Simulation summary

optPBE-vdW predicts that Ca3Ga2Ge4 (C2/m) has a D(E) averaged from about 0.4 eV below to about 0.4 eV above EF of 0.207 states/eV per atom.